α-cristobalite SiO₂(101) surface with a single-silanol density of 4.9 nm⁻², reaction O-TaCl4* + SiH4 → O-TaHCl3* + SiH3Cl (ligand swap with a co-reactant; following O-H* + TaCl5 → O-TaCl4* + HCl; the grafted Ta is bonded to one O and one OH of the surface), 1.63 nm² cell by r2SCAN+rVV10 → Ta-H distance at the transition state (a bond that the reaction forms) 1.87 Å, Si-Cl distance at the transition state (a bond that the reaction forms) 2.39 Å, H-Si distance at the transition state (a bond that the reaction breaks) 1.69 Å, Ta-Cl distance at the transition state (a bond that the reaction breaks) 2.53 Å, lower bound on the transition state's imaginary frequency 256 cm-1
HNMe2 adsorbed on GaN(0001), with OH on three in four of the top Ga atoms and H2O on the rest, coverage 0.95 per nm², intact by r2SCAN+rVV10 (remark: the slab has an unscreened polarization field; the surface is metastable, as it has a lower form; at best metastable, as a reacted form is lower in r2SCAN+rVV10) → shortest hydrogen bond (O-H···N, from the surface's H to the acceptor) 1.67 Å, largest change in C-H bond length on adsorption -0.014 Å
Hf₀.₅Zr₀.₅O₂ (polar orthorhombic, No. 29) doped with Gd and Ta on 6.25% and 6.25% of the cation sites respectively, stress-free, one quasi-random Hf14Zr14Gd2Ta2O64 cell, uniform polarization reversal with the polar and spacer layers swapping roles by GGA-PBEsol (remark: the same calculation in r2SCAN+rVV10 missed its lab check; another path to the same state is lower; real films switch at far lower fields) → intrinsic coercive field from the path's steepest slope (forward) 13.5 MV/cm, intrinsic coercive field from the path's steepest slope (backward) 14.0 MV/cm
LuNiB4 (space group Pbam), r2SCAN structure, axes c < a < b by r2SCAN+SOC → ballistic conductance per area (across the (001) plane) 0.583 ×10¹⁵ S/m², ballistic conductance per area (across the (100) plane) 0.401 ×10¹⁵ S/m², ballistic conductance per area (across the (010) plane) 0.290 ×10¹⁵ S/m², ballistic conductance per area (across the (110) plane) 0.374 ×10¹⁵ S/m², ballistic conductance per area (across the (101) plane) 0.547 ×10¹⁵ S/m², ballistic conductance per area (across the (011) plane) 0.569 ×10¹⁵ S/m²
elementary step RhF₂* → RhF* + F* at the Al/Rh-terminated (110) surface of RhAl by RPBE//rev-vdW-DF2 (remark: this method puts whole depositions too far uphill) → reaction energy (each species adsorbed separately) -0.01 eV
individual Ir atom on a free-standing 1H-MoS₂ monolayer in which O occupies one S site of the upper S plane, where it lands from above by r2SCAN+rVV10 (remark: this method missed its lab check) → height above the sheet's mid-plane 2.69 Å
clean (0001) face of α-phase Al₂O₃, band of the symmetric Si-C stretch of CH3 bonded to Si (mixed with the motion of the slab's own bonds; one mode per cell) at the reacting site after the step SiMe3(NMe2) → SiMe3* + NMe2*, 1.4 nm² cell by GGA-PBEsol (remark: not checked against measurements; the product may have lower forms) → infrared intensity (per cell, field normal to the surface) 3.6 km/mol
cubic trimolybdenum silicide(210) surface (space group Pm3̄n), outer planes as cut: Si/Mo/Mo4Si/Mo at depths of 0.0/0.5/1.1/1.6 Å by rev-vdW-DF2 (remark: not checked against measurements) → surface energy (at mid-range chemical potentials) 2.76 J/m², surface energy (Si-poor limit) 2.80 J/m², surface energy (Si-rich limit) 2.73 J/m²
CH₃CCHCCH₂(ads) on Al₃Sc(111) with Al/Sc termination by optB88-vdW//rev-vdW-DF2 (remark: the same calculation in rev-vdW-DF2 missed its lab check) → formation energy (against CH4(g) and H2(g)) 4.69 eV
cubic yttria, germanium substitutional on yttrium, charge -1, on the Y site with 6 O at 2.28 Å, atom: Ge with 3 O at 2.01 to 2.06 Å, part of the defect by HSE06 ΔSCF on r2SCAN geometries (remark: such values missed their lab check) → core-level Ge 2p binding-energy shift (relative to Ge on Y's site at charge +1) -1.77 eV
β-gallium(III) oxide (space group C2/m), copper substitutional on gallium, charge -1, spin 1/2, on the Ga site with 6 O at a mean 2.00 Å, about C1 symmetry, nucleus: O with 3 Ga at 1.84 to 2.02 Å and 1 Cu at 2.21 Å, 2.21 Å from the atom with the most spin by r2SCAN on HSE06 geometries → net spin on the atom (in its Voronoi cell) 0.024 electrons
B-tantala, lead substitutional on tantalum by HSE (remark: not checked against measurements) → zero phonon line (electron capture at charge 0) 3.81 eV, relaxation energy (electron capture at charge 0) 1.50 eV, mean phonon energy (electron capture at charge 0) 49 meV, lower bound on the Huang Rhys factor (electron capture at charge 0) 30.8, classical barrier to nonradiative capture (electron capture at charge 0) 0.89 eV, emission peak if radiative (electron capture at charge 0) 2.31 eV
monoclinic hafnia, nitrogen substitutional on oxygen, on the O site with 3 Hf neighbours at a mean 2.08 Å, net spin 1 μB at charge +4 and 0 μB at charge +3, in a metastable form at charge +3 by HISS (remark: it has rearranged away from the named sites; one charge is never the lowest (negative U)) → mass-weighted displacement ΔQ between the charge states (+4/+3) 3.49 amu^½ Å, largest displacement of an atom between the charge states (+4/+3) 0.32 Å
In-Ga-Zn oxide (amorphous, 1:1:2 metal atomic ratio), O atom (bonded to 1 In and 3 Zn; 3.55 Å from the defect) at interstitial H (charge +1; as a hydroxyl; nearest metals Zn at 2.4 Å, Zn at 2.6 Å, Zn at 2.9 Å, In at 2.9 Å and In at 3.4 Å) by HSE06 on r2SCAN geometries (remark: such values missed their lab check; a learned potential made the glass; the sign means little, as η is near 1) → quadrupole coupling C_Q of ¹⁷O -1.16 MHz
SnF₄(001) surface, reaction Sn* + 4 F* + 4 HCl(g) → Sn vacancy + SnCl4(g) + 4 HF(g) at a top Sn atom (originally bonded to 6 F), 1.65 nm² cell by HSE06-D3(BJ)//r2SCAN+rVV10 (remark: r2SCAN+rVV10 missed its lab check on which materials etch) → overall reaction energy per atom removed 2.21 eV
gaseous V(OiPr), name: isopropoxovanadium by B2GP-PLYP-D3(BJ)//ωB97X-D3(BJ) (remark: the triplet is spin-contaminated, so the true gap may differ much) → electronic energy of the triplet relative to the quintet 0.38 eV
gas-phase bond fission of TaCl₅ yielding TaCl₄ + Cl by CCSD(T)//ωB97X-D3(BJ) (remark: not checked against measurements) → bond dissociation energy at 0 K 3.60 eV
InGaZnO₄ (amorphous), O atom (bonded to 1 In, 1 Ga and 2 Zn; 3.55 Å from the defect) at an O vacancy (charge +2; the missing O was bonded to 1 In and 3 Zn; nearest metals Zn at 2.2 Å, In at 2.2 Å, Zn at 2.4 Å, Zn at 2.5 Å and Zn at 3.3 Å) by r²SCAN (remark: not checked against measurements; a learned potential made the glass; without the cell's charged background, about 0.2 eV higher per unit of positive charge; with the core hole its sign may differ) → initial-state O 1s binding-energy shift (relative to its element's mean in the defect-free film) 0.78 eV, initial-state O 1s binding-energy shift (relative to the same atom without the defect) 0.24 eV
reactant complex (RC) for TiI₄ + (CH₃)₃CNH₂ → Ti((CH₃)₃CNH)I3 + HI (protolysis, gas phase), singlet by PBE0-D3(BJ)//ωB97X-D3(BJ) (remark: not checked against measurements) → enthalpy at 298 K relative to the separated reactants -59.0 kJ/mol
polar orthorhombic (space group No. 29) ZrO₂ co-substituted with Y (6.25% of cation sites) and Ce (3.12% of cation sites) plus compensating O-site vacancies (1.56% of O sites), stress-free, one quasi-random Zr29Y2CeO63 cell by r2SCAN+rVV10 → effective coordination number of O 3.4, mean bond length of O 2.152 Å
In-Ga-Zn oxide (amorphous, 4:2:3 metal atomic ratio), O atom (bonded to 2 Ga and 2 Zn; 3.98 Å from the defect) at interstitial H (charge -1; as a hydroxyl; nearest metals Zn at 2.4 Å, Zn at 2.6 Å, Ga at 2.7 Å, In at 2.8 Å and In at 2.8 Å) by r²SCAN (remark: not checked against measurements; a learned potential made the glass; metals trap two of the electrons, and in HSE06 such forms are almost never as stable as charge +1; without the cell's charged background, about 0.2 eV higher per unit of positive charge; with the core hole its sign may differ) → initial-state O 1s binding-energy shift (relative to its element's mean in the defect-free film) 0.36 eV, initial-state O 1s binding-energy shift (relative to the same atom without the defect) -0.28 eV
monoclinic Hf₀.₅Zr₀.₅O₂, space group P21/c, doped with antimony (6.25% of cation sites) and containing 1.56% compensating oxygen vacancies, stress-free, one quasi-random Hf15Zr15Sb2O63 cell by HSE06 on r2SCAN+rVV10 geometries (remark: not checked against measurements) → computed band gap (counting any defect levels) 3.06 eV
surface reaction CHCHCCH(a) → C₂H₂(a) + CHC(a) over Si-terminated IrSi(011) (axes b < a < c) by RPBE//rev-vdW-DF2 → activation barrier from the adsorbed reactant 2.43 eV
amorphous InGaZnO with metal composition In:Ga:Zn = 2:1:1 in atomic ratio by r²SCAN (remark: a learned potential made the glass) → electronic dielectric constant 4.17, density 6.10 g/cm³
cubic platinum (space group Fm3̄m), slip by 1/6[112̄] on the (111) plane, under 2% compressive biaxial strain in the plane by RPBE on r2SCAN geometries (remark: not checked against measurements) → fault energy after the whole slip (relaxed only along the normal) 207 mJ/m²
CoSi₂(111) (bare, Si-Co-Si termination), surface Co atom (bonded to 6 Si, and to C of the adsorbate; 0.1 Å below the adsorbate-free surface's top heavy atom) beside intact adsorbed CoCp(CO)2, coverage 0.91 per nm² by r2SCAN on r2SCAN+rVV10 geometries (remark: partly dissociated, with a bond stretched by over 18%) → Bader charge of Co (ground state) -0.51 e, Bader charge of Co (with the core hole, counting its charge) -0.35 e
wet-etch reaction in which HCl in water breaks the Si-Si bond of silicon modeled as a Si(OH)₃-SiH₃ cluster, 3 further explicit waters, etchant at 1 mol/L, its parts already together, direct path with no adduct by PBE0-D3(BJ)/SMD//B3LYP-D4 (remark: this method missed its lab check) → Gibbs energy barrier at 25 °C (largest rise from the reactants or any minimum reached first) 122.3 kJ/mol, log10 of the Eyring rate per bond in s⁻¹ (25 °C, 1 mol/L of preassociated etchant) -8.6
Zn/Ti co-substituted wurtzite GaN with cation-site fractions of 25% Zn and 25% Ti, stress-free, one quasi-random Ga24Zn12Ti12N48 cell, uniform polarization reversal through the layered hexagonal structure by LDA (remark: not checked against measurements) → switching barrier 213.5 meV per formula unit, energy of the reversed state relative to the start, with the dopants left in place 8.7 meV per formula unit, spontaneous polarization (half the charge switched along c) 130.0 μC/cm²
orthorhombic disilicon dinitride oxide (space group Cmc2₁), complex formed by a nitrogen antisite on the oxygen site and the oxygen vacancy, charge +2, spin 1/2, about Cs symmetry, nucleus: N with 3 Si at 1.71 to 1.73 Å, 2.67 Å from the atom with the most spin, mean of 2 alike by HSE → net p spin on the atom (in its PAW sphere) 0.038 electrons
a-Si₃N₄ with an areal density of 4.3 per nm² for NH₂ and 4.3 per nm² for NH, reaction [C5H7O2]* + HfCl4 → Cl* + [C5H7O2]HfCl3 at a full inhibitor layer of acetylacetone (enol) (bound by Hacac + NH2* → C5H7O2* + NH3; 3.4 per nm²), 1.16 nm² cell, gas at 10 Pa by transition-state theory on HSE06-D3(BJ)//r2SCAN+rVV10 (remark: not checked against measurements; its edge-sharing tetrahedra may be unusually reactive; one patch of a glass that a learned potential made; the slab has a lower form; with estimated vibrations) → log10 of the rate constant of the reaction from the adsorbed state in s⁻¹ (250 °C) -19.3
amorphous MoO3 with 4.1 OH per nm² (a model of molybdenum's native oxide), reaction aniline → NHPh* + H* (by N-H scission), 1.46 nm² cell, gas at 10 Pa by transition-state theory on rev-vdW-DF2//r2SCAN+rVV10 (remark: this method missed its lab check on sticking probabilities; a spin crossing wasn't calculated; an electron probably moves on adsorption; its electronic state is in doubt; one patch of a glass that a learned potential made; the adsorbed molecule is an ion; the path was followed in a higher electronic state; the product can fall back, so it assumes a further step that takes 1 s; with estimated vibrations) → log10 of the net rate per site in s⁻¹, ignoring competing reactions (150 °C) -9.3, log10 of the net rate per site in s⁻¹, ignoring competing reactions (250 °C) -10.2, log10 of the net rate per site in s⁻¹, ignoring competing reactions (350 °C) -10.8, log10 of the net rate per site in s⁻¹, ignoring competing reactions (450 °C) -11.2
interstitially dissolved carbon at the asymmetric 70° boundary between (10 6̄ 4̄ 1) and (8 6̄ 2̄ 9̄) facing planes in hcp ruthenium, site ranked 59 of 94 from the most stable by a learned potential, 0.99 solute atoms per nm² by r2SCAN + Landauer transport (remark: this method missed its lab check on pure metals' clean boundaries) → specific resistance added to the clean boundary's 0.112 fΩ m², specific resistance 0.872 fΩ m², mean electron reflection probability (incident from the (10 -6 -4 1) grain) 55.2 %, mean electron reflection probability (incident from the (8 -6 -2 -9) grain) 60.6 %, Landauer conductance per area 0.6643 ×10¹⁵ S/m²